crystal & space group & system & theory & remark & result \\
\hline
TiVC (110) & I-42d, no. 122 & 7.3 Å thick & WC & doubtful: it includes the strain energy of another functional's geometry & γ_surf 3.37 J/m^2 \\
Fe3Co2Pd & P4/mmm & (101) surface, 10.4 Å film & r2SCAN meta-GGA & - & work function 4.29 eV \\
LiCN4H2O & P-1, no. 2 & sheet, 1-layer slab & PBEsol+D3 & - & calculated band gap 4.42 eV \\
Mn3NiP4 & Pm, no. 6 & - & SG4 & - & D(E) averaged from about 0.4 eV below to about 0.4 eV above E_F 0.526 states/eV per atom \\